trigonal Hf1 O48 Pt7 Sr8 Te8 (P312) | r2SCANh | bandgap calculated with spin–orbit coupling (SOC) 3.61 eV | ρ_calc 6.57 g/cm³ | decomposition energy (negative if stable) 0 meV/atom
Ba8Zn15GeO24 (Fmm2) | r2SCANh | bandgap calculated with spin–orbit coupling (SOC) 1.91 eV | ρ_calc 6.55 g/cm³ | decomposition energy (negative if stable) 98 meV/atom
monoclinic Bi32 Ca15 O64 Pb1 (C2/m) | hybrid DFT (HSE06) | bandgap calculated with spin–orbit coupling (SOC) 2.31 eV
rhombohedral O8 Se8 Sn1 Zr7 (R3) | r2SCANh | bandgap calculated with spin–orbit coupling (SOC) 1.59 eV | ρ_calc 6.26 g/cm³ | decomposition energy (negative if stable) 124 meV/atom
rhombohedral Cd4 Mg12 S1 Te15 (R3m) | HSEsol | bandgap calculated with spin–orbit coupling (SOC) 2.34 eV | ρ_calc 4.28 g/cm³ | decomposition energy (negative if stable) 19 meV/atom
Lu12Sb3AsO28 (C2/m) | r2SCANh | bandgap calculated with spin–orbit coupling (SOC) 4.50 eV | ρ_calc 9.14 g/cm³ | decomposition energy (negative if stable) 7 meV/atom
triclinic As4 Be8 C1 Ge7 P12 (P1) | r2SCANh | bandgap calculated with spin–orbit coupling (SOC) 1.47 eV | ρ_calc 3.81 g/cm³ | decomposition energy (negative if stable) 87 meV/atom
monoclinic Al16 Ni7 O32 Pb1 (Cm) | r2SCAN+U | bandgap calculated with spin–orbit coupling (SOC) 1.69 eV
triclinic Al8 As1 In3 Sb12 (P1) | HSEsol | bandgap calculated with spin–orbit coupling (SOC) 0.72 eV | ρ_calc 4.80 g/cm³ | decomposition energy (negative if stable) 84 meV/atom
triclinic Ba16 O40 S1 Te7 (P1̄) | r2SCANh | bandgap calculated with spin–orbit coupling (SOC) 3.77 eV | ρ_calc 6.33 g/cm³ | decomposition energy (negative if stable) 124 meV/atom
orthorhombic Ge1 Mg56 N48 Si7 (F222) | hybrid DFT (HSE06) | bandgap calculated with spin–orbit coupling (SOC) 2.78 eV
trigonal Bi1 O72 Ta15 Zn32 (P3) | hybrid DFT (HSE06) | bandgap calculated with spin–orbit coupling (SOC) 3.30 eV